DFT results

formula	space group	method	total magnetic moment per atom [μB per atom]
Sc2NiC2	P4/mbm	DFT-r2SCAN	0.0